Calculated properties

With PBE0, we obtain for BaPb3F8 in Pm a volume per atom of 17.0 Å3/atom.

With r²SCAN, we obtain for scheelite-type sodium periodate a D_calc of 4.25 g/cm3, a formation energy ΔE_cp relative to the most competing phases of 111 meV atom⁻¹ and an atomisation energy per atom of 2.97 eV/atom. When it is measured, the density is 4.174 g/cm³ (scheelite type, single crystal, X-ray density, X-ray diffraction).

With HSE06, we obtain for PbRbTe₃Tl₃ in C2/m a calculated VBM–CBM gap of 1.04 eV.

With GGA-PBE, we obtain for AsLaNi in P6₃/mmc a volume per atom of 20.7 Å3/atom.

Calculations on N₂SiSn in Ima2 with r²SCAN yield a volume per atom of 12.6 Å3/atom.

Calculations on CaMn4Si5O15 in P-1 with r²SCAN+U yield a bulk modulus B of 108 GPa.

Calculations on AgFe₃O₆ in P6₃/mcm with r²SCAN+U yield a ΔE_f of -1.12 eV/atom.

With r²SCAN, we obtain for Be₄Ge₄Sc₃ in P3̄m1 a ΔE_f of -0.49 eV/atom.

With r²SCAN+U+rVV10, we obtain for CoCu₂I₄ in I4̄2m a site magnetic moment (max.) of 2.54 μB, a magnetization of 0.00 T and an energy change from FM to the most stable non-FM ordering of -4 meV per magnetic atom.

Calculations on Fe2UO6 in P-31m with r²SCAN yield a site magnetic moment (max.) of 3.85 μB, a magnetization of 0.00 T and an energy change from FM to the most stable non-FM ordering of -23 meV per magnetic atom.

With r²SCAN, we obtain for MnFePt2 in P4/mmm a site magnetic moment (max.) of 3.99 μB, a magnetization of 0.75 T, an unsigned degree of spin polarisation at E_F of 60 % and an energy change from FM to the most stable non-FM ordering of -121 meV per magnetic atom.

Calculations on BHZr in P6₃/mmc with GGA-PBE yield a shear modulus G of 130 GPa and a modulus of elasticity of 315 GPa.

With r²SCAN+U+rVV10, we obtain for Br₆MnTi₂ in P3̄1m a ΔE_f of -1.40 eV/atom.

With r²SCAN, we obtain for LiNa₂Nb₂O₆ in R3̄ a site magnetic moment (max.) of 0.20 μB.

Calculations on B₈NaY in Cmmm with r²SCAN yield a magnetization M of 0.00 μ_B/atom.

Calculations on potassium triborate in Cc with r²SCAN yield a magnetization M of 0.00 μ_B/atom.